DFT results

diamond cubic Si in Fd-3m, Pt on Si's site, charge -1, spin 1/2, about C1 symmetry, nucleus: Si with 1 Pt at 2.34 Å and 3 Si at 2.34 to 2.38 Å, 2.34 Å from the atom with the most spin / r2SCAN on HSE06 geometries (remark: not the lowest state that a search found; the ground state is unsure; rough, as it's sensitive to the k-mesh; the isotropic part lacks core polarization) / ²⁹Si Fermi contact term -113 MHz / axial component b of the ²⁹Si hyperfine tensor (A∥ = a + 2b) -18.1 MHz
alpha-quartz SiO2, N_{O}-N_{O}, charge +1, spin 1/2, about C1 symmetry, nucleus: Si with 3 O at 1.59 to 1.62 Å and 1 N at 1.85 Å, 2.79 Å from the atom with the most spin / DD-PBE0 on HSE06 geometries (remark: the isotropic part lacks core polarization) / ²⁹Si Fermi contact term 19.7 MHz / axial component b of the ²⁹Si hyperfine tensor (A∥ = a + 2b) 0.58 MHz